DFT results

Compound, System, Functional, Remark, "Solute binding energy relative to a substitutional site in bulk Mo, negative if bound [eV]"
Ni segregated at the Σ9 (114)[1-10] symmetric tilt grain boundary in bcc Mo, "substitutional at the most compressed Mo site, one solute per 0.84 nm²", DFT (r2SCAN), this method missed its lab check, -1.51